Computed values

PBEsol on r2SCAN geometries predicts that Ru on Cu's site in Cu in Fm-3m (remark: not checked against measurements) has a solution energy of Ru relative to bulk Ru of 1.09 eV.
PBE0-D3(BJ) on r2SCAN+rVV10 geometries gives one Ar atom in densified vitreous SiO2 (deepest energy well in a single cell, centered 2.98 Å from the closest atom of the undisturbed matrix, with a closest contact of 3.06 Å between Ar and O) (remark: not checked against measurements; the glass is a bond-switching model) an insertion energy (from the gas phase, negative when bound) of -0.18 eV.